First-principles data

| crystal | system | method | remark | result |
|---|---|---|---|---|
| hydroxylated monoclinic HfO2(-111), with 2.3 terminal OH and 2.3 bridging OH per nm² | reaction O-Hf(NMe2)3* + OH → O-Hf(NMe2)2(OH)* + NMe2 (ligand's substitution by a radical; following O-H* + Hf(NMe2)4 → O-Hf(NMe2)3* + HNMe2; the grafted Hf is bonded to two O of the surface), 1.31 nm² cell | r2SCAN+rVV10 | - | change in zero-point energy from the separated reactants to the separated products 0.12 eV |
| Si0.5Ge0.5(100)-(2×1), with one Cl on each dimer atom | etch step (*Si)SiCl3 + *Ge-Cl → *Si-*Ge + SiCl4(g), where the two that stay were already bonded before the step (SiCl4 leaving, with a neighbour's Cl; once the site has reacted with 2 Cl2), at the Si that starts bonded to Cl at 2.05, Cl at 2.05, Cl at 2.06 and Si at 2.46 Å, whose 2.46 Å bond breaks, 1.22 nm² cell | r2SCAN+rVV10 | includes the strain of a crowded layer; may include the relief of strain in an etched pit; one random arrangement of the alloy | zero-point correction to the reaction energy to the separated products -0.04 eV |